Calculated properties

Q: What does HSE06 give for interstitial O atom in the vicinity of the a-Al2O3/a-SiO2 interface (2.0 Å from interface 1 in a-Al2O3, coordinated by 1 Al and 1 O in the +1 charge state and by 3 Al in the -2 charge state) (remark: one site in one model; a metastable level; includes a wider rearrangement of the stack; not converged with the cell's size; its depth differs with its charge; this method missed its lab check)?
A: The E(-1/-2) − EV, with EV of amorphous SiO2 is 1.99 eV and the CTL (-1/-2) depth below the a-SiO2 CBM is 5.48 eV.